crystal; space group; case; functional; remark; result
titanium manganese oxide (TiMnO4); P2_1/c; phosphorus-on-oxygen substitution (P_{O}) (next to 1 Mn and 2 Ti), 1/24 substitution; PBEsol+DMFT; -; "largest lasting moment of a d shell in the paramagnet 3.909 μB; largest instantaneous moment of a d shell 3.998 μB"
potassium silver gold telluride (K2AgAuTe2); P-6m2; -; DFT-HSE06; doubtful: it includes the strain energy of another functional's geometry; formation energy -0.8 eV/atom
211 MAX phase Nb2AlC; -; silver-on-aluminum substitution (Ag_{Al}), 1/8 substitution; DFT-PBEsol; doubtful; substitution energy 1.4 eV
Rh4As4Te3Se; R3; -; DFT-r2SCAN; -; bulk modulus 131 GPa